{"compound": "(001) UNa4O5 surface", "space_group": "I4/m, No. 87", "system": "6.9 Å film", "method": "r2SCAN+D3(BJ)", "electron affinity [eV]": 1.94}
{"compound": "Bi2SSeI2", "system": "bromine-for-iodine substitution (site 2 of 2) in a sheet, 1 in 12", "method": "HISS", "remark": "doubtful", "electron affinity [eV]": 4.47}
{"compound": "NbSe2IBr", "space_group": "P-1, No. 2", "system": "2D slab, 1 layer", "method": "LDA", "electron affinity [eV]": 4.37}
{"compound": "SrIrGaO6", "space_group": "P312", "system": "(11-20) surface, 5.1 Å film", "method": "HSE06", "remark": "doubtful: this k-mesh is coarse for a metal", "electron affinity [eV]": 5.01}